Calculated properties

| crystal | symmetry | method | result |
|---|---|---|---|
| C4H6CdClN2O4P | P-1 | r²SCAN+rVV10 | hole DOS mass mdh 4.2 mₑ; 300 K effective density of valence-band states NV 2.2e+20 cm^-3; energy separation between the two highest valence bands 0.01 eV |
| silicon diselenide | P2₁/c, no. 14 | r²SCAN+rVV10 | hole DOS mass mdh 6.6 mₑ; 300 K effective density of valence-band states NV 4.2e+20 cm^-3; energy separation between the two highest valence bands 0.00 eV |
| CaCe2I6 | C2/m | r²SCAN+rVV10 | hole DOS mass mdh 5.0 mₑ; 300 K effective density of valence-band states NV 2.8e+20 cm^-3; ΔE to next VB (same spin) 0.00 eV |
| brushite CaHPO₄·2H₂O | - | r²SCAN+rVV10 | hole DOS mass mdh 16 mₑ; 300 K effective density of valence-band states NV 1.6e+21 cm^-3; energy separation between the two highest valence bands 0.00 eV |
| TlScI4 | C2/m | r²SCAN+rVV10 | hole DOS mass mdh 0.81 mₑ; 300 K effective density of valence-band states NV 1.8e+19 cm^-3; energy separation between the two highest valence bands 0.39 eV |
| P | P2/m | r²SCAN+rVV10 | hole DOS mass mdh 1.4 mₑ; 300 K effective density of valence-band states NV 4.2e+19 cm^-3; energy separation between the two highest valence bands 1.36 eV |
| Cl₈Cu₃Ni | C2/m, no. 12 | r²SCAN+U+rVV10 | hole DOS mass mdh 5.3 mₑ; 300 K effective density of valence-band states NV 3.1e+20 cm^-3; ΔE to next VB (same spin) 0.04 eV |
| Ni(C₂H₈N₂)(C₂O₄) | C2/m, no. 12 | r²SCAN+rVV10 | hole DOS mass mdh 9.1 mₑ; 300 K effective density of valence-band states NV 6.9e+20 cm^-3; ΔE to next VB (same spin) 0.53 eV |
| Cl₆Co₂Mg | C2/m, no. 12 | r²SCAN+U+rVV10 | hole DOS mass mdh 6.0 mₑ; 300 K effective density of valence-band states NV 3.7e+20 cm^-3; ΔE to next VB (same spin) 0.01 eV |
| Co2VS3 | P21/m | r²SCAN+rVV10 | hole DOS mass mdh 3.1 mₑ; 300 K effective density of valence-band states NV 1.4e+20 cm^-3; ΔE to next VB (same spin) 0.00 eV |
| BF₆InSn | C2, no. 5 | r²SCAN+rVV10 | hole DOS mass mdh 1.4 mₑ; 300 K effective density of valence-band states NV 4.3e+19 cm^-3; energy separation between the two highest valence bands 2.21 eV |
| vanadia | P2₁/c, no. 14 | r²SCAN+rVV10 | hole DOS mass mdh 12 mₑ; 300 K effective density of valence-band states NV 9.9e+20 cm^-3; energy separation between the two highest valence bands 0.00 eV |
| PScSe₄ | C2/m, no. 12 | r²SCAN+rVV10 | hole DOS mass mdh 3.1 mₑ; 300 K effective density of valence-band states NV 1.3e+20 cm^-3; energy separation between the two highest valence bands 0.20 eV |
| iron tetrafluoride | P2₁/c, no. 14 | r²SCAN+U+rVV10 | hole DOS mass mdh 11 mₑ; 300 K effective density of valence-band states NV 8.6e+20 cm^-3; ΔE to next VB (same spin) 0.00 eV |
| C₁₄H₉Cu₂N₅S₂ | P1̄, no. 2 | r²SCAN+rVV10 | hole DOS mass mdh 4.3 mₑ; 300 K effective density of valence-band states NV 2.3e+20 cm^-3; energy separation between the two highest valence bands 0.20 eV |
| tungsten dioxydichloride | Pmc2₁, no. 26 | r²SCAN+rVV10 | hole DOS mass mdh 4.2 mₑ; 300 K effective density of valence-band states NV 2.2e+20 cm^-3; energy separation between the two highest valence bands 0.00 eV |
| AlIn₂SbSe₆ | C2/c, no. 15 | r²SCAN+rVV10 | hole DOS mass mdh 1.9 mₑ; 300 K effective density of valence-band states NV 6.8e+19 cm^-3; energy separation between the two highest valence bands 0.11 eV |
| ClO₃PbV | Pnma, no. 62 | r²SCAN+rVV10 | hole DOS mass mdh 5.9 mₑ; 300 K effective density of valence-band states NV 3.6e+20 cm^-3; energy separation between the two highest valence bands 0.00 eV |
| C₂H₅LiO₂ | Pbca, no. 61 | r²SCAN+rVV10 | hole DOS mass mdh 14 mₑ; 300 K effective density of valence-band states NV 1.3e+21 cm^-3; energy separation between the two highest valence bands 0.00 eV |
| Sm(NH₂SO₃)₃·H₂O | P1̄, no. 2 | r²SCAN+rVV10 | hole DOS mass mdh 17 mₑ; 300 K effective density of valence-band states NV 1.8e+21 cm^-3; energy separation between the two highest valence bands 0.00 eV |
| Br₂LuS₂Tm | Pmm2, no. 25 | r²SCAN+rVV10 | hole DOS mass mdh 1.2 mₑ; 300 K effective density of valence-band states NV 3.3e+19 cm^-3; energy separation between the two highest valence bands 0.01 eV |
| TcO3F | P21/c | r²SCAN+rVV10 | hole DOS mass mdh 8.7 mₑ; 300 K effective density of valence-band states NV 6.5e+20 cm^-3; energy separation between the two highest valence bands 0.00 eV |
| TlRuBr6 | C2/m | r²SCAN+rVV10 | hole DOS mass mdh 6.1 mₑ; 300 K effective density of valence-band states NV 3.8e+20 cm^-3; ΔE to next VB (same spin) 0.20 eV |
| AgGaI₄O₁₂ | P1̄, no. 2 | r²SCAN+rVV10 | hole DOS mass mdh 8.6 mₑ; 300 K effective density of valence-band states NV 6.3e+20 cm^-3; energy separation between the two highest valence bands 0.03 eV |